Calculated properties

Q: What does r2SCAN, with independent particles give for Zr2ZnN (No. 63)?
A: The thin-film extinction coefficient (k) at λ = 248 nm is 1.72 and the n_film(248 nm) is 2.26.

Q: What does r2SCAN, with independent particles give for TaNiP2 (No. 62)?
A: The thin-film extinction coefficient (k) at λ = 248 nm is 2.37 and the n_film(248 nm) is 2.97.

Task: estimate the r2SCAN, with independent particles result for Ba2Ni2I (No. 187).
Answer: thin-film extinction coefficient (k) at λ = 248 nm 0.91 and n_film(248 nm) 1.89

Q: What does r2SCAN, with independent particles give for Sc3PtSi3 (No. 62)?
A: The thin-film extinction coefficient (k) at λ = 248 nm is 2.20 and the n_film(248 nm) is 2.32.

Q: What does r2SCAN, with independent particles give for Pm6CdIn5 (No. 71)?
A: The thin-film extinction coefficient (k) at λ = 248 nm is 1.82 and the n_film(248 nm) is 1.35.

Task: estimate the r2SCAN with the gap of HSE06, with independent particles result for Ti3Sn7O20 (No. 65).
Answer: thin-film extinction coefficient (k) at λ = 248 nm 0.83 and n_film(248 nm) 2.51

Task: estimate the r2SCAN, with independent particles result for GaSn2Bi (No. 122).
Answer: thin-film extinction coefficient (k) at λ = 248 nm 2.73 and n_film(248 nm) 1.24

Q: What does r2SCAN, with independent particles give for La3ZrPd12 (P4/mmm)?
A: The thin-film extinction coefficient (k) at λ = 248 nm is 2.85 and the n_film(248 nm) is 2.08.

Task: estimate the r2SCAN with the gap of HSE06, with independent particles result for Ti2VO5 (No. 15).
Answer: thin-film extinction coefficient (k) at λ = 248 nm 0.69 and n_film(248 nm) 2.80

Q: What does r2SCAN+U with the gap of HSE06, with independent particles give for CuMg2O3 (No. 71)?
A: The thin-film extinction coefficient (k) at λ = 248 nm is 0.55 and the n_film(248 nm) is 1.32.

Q: What does r2SCAN, with independent particles give for MnPtAl (No. 194)?
A: The thin-film extinction coefficient (k) at λ = 248 nm is 1.97 and the n_film(248 nm) is 1.81.

Q: What does r2SCAN+rVV10 with the gap of HSE06, with independent particles give for Sn3GeTe4 (No. 160)?
A: The thin-film extinction coefficient (k) at λ = 248 nm is 2.04 and the n_film(248 nm) is 0.84.